DFT results

Compound  System  Theory  Remark  A_iso(¹⁹⁷Au) [MHz]  ¹⁹⁷Au anisotropic hyperfine coupling b (A_∥ = a + 2b) [MHz]
Si  gold at an interstitial site, charge 0, spin 1/2, about Td symmetry, nucleus: Au with 10 Si at 2.49 to 2.79 Å, part of the defect and with the most spin  r2SCAN on HSE06 geometries  transition-metal guests' couplings missed their lab check; this charge is never the stable one; probably depends on the cell's size  812  0.00